Simulation summary

When Ca3Sn4Zn2 in C2/m, No. 12 is calculated with r²SCAN, the mean Bader basin volume (Ca) is 15.4 Å³, the mean Bader basin volume (Zn) is 19.2 Å³ and the mean Bader basin volume (Sn) is 36.6 Å³.
We ran r2SCAN+rVV10 on NiS2 in R-3m, No. 166 and found that its mean Bader basin volume (Ni) is 8.9 Å³ and its mean Bader basin volume (S) is 20.7 Å³.
When Sr3Au9In2 in Immm is calculated with r²SCAN, the mean Bader basin volume (Sr) is 18.6 Å³, the mean Bader basin volume (Au) is 25.1 Å³ and the mean Bader basin volume (In) is 19.7 Å³.
We ran r2SCAN+rVV10 on C14H13N3O4S2 in P-1, No. 2 and found that its mean Bader basin volume (C) is 9.4 Å³, its mean Bader basin volume (H) is 5.7 Å³, its mean Bader basin volume (O) is 17.0 Å³, its mean Bader basin volume (N) is 13.5 Å³ and its mean Bader basin volume (S) is 14.8 Å³.
We ran r2SCAN+rVV10 on In3LaTe4 in R-3m, No. 166 and found that its mean Bader basin volume (La) is 23.8 Å³, its mean Bader basin volume (In) is 25.5 Å³ and its mean Bader basin volume (Te) is 40.9 Å³.
We ran r²SCAN on In2ScY in Pmmm, No. 47 and found that its mean Bader basin volume (Y) is 18.6 Å³, its mean Bader basin volume (Sc) is 13.9 Å³ and its mean Bader basin volume (In) is 32.4 Å³.
When C2SiTa4Zn in P-6m2, No. 187 is calculated with r²SCAN, the mean Bader basin volume (Ta) is 13.4 Å³, the mean Bader basin volume (Zn) is 18.2 Å³, the mean Bader basin volume (Si) is 17.6 Å³ and the mean Bader basin volume (C) is 11.2 Å³.
When AuNi2Zr in I-4m2, No. 119 is calculated with r²SCAN, the mean Bader basin volume (Zr) is 12.4 Å³, the mean Bader basin volume (Ni) is 13.2 Å³ and the mean Bader basin volume (Au) is 19.7 Å³.
We ran r²SCAN on CuGa2NiPt4 in P4/mmm, No. 123 and found that its mean Bader basin volume (Ni) is 10.1 Å³, its mean Bader basin volume (Pt) is 17.7 Å³, its mean Bader basin volume (Cu) is 10.1 Å³ and its mean Bader basin volume (Ga) is 10.2 Å³.
We ran r2SCAN+rVV10 on C6H17GeN3S3 in P-1, No. 2 and found that its mean Bader basin volume (N) is 11.7 Å³, its mean Bader basin volume (H) is 5.4 Å³, its mean Bader basin volume (Ge) is 12.9 Å³, its mean Bader basin volume (C) is 7.7 Å³ and its mean Bader basin volume (S) is 33.1 Å³.
When AlPd2Zr in P4/mmm, No. 123 is calculated with r²SCAN, the mean Bader basin volume (Pd) is 21.5 Å³, the mean Bader basin volume (Zr) is 15.0 Å³ and the mean Bader basin volume (Al) is 6.4 Å³.
When Ag2Rh3Sr8 in Cmmm, No. 65 is calculated with r²SCAN, the mean Bader basin volume (Sr) is 23.8 Å³, the mean Bader basin volume (Rh) is 42.5 Å³ and the mean Bader basin volume (Ag) is 51.9 Å³.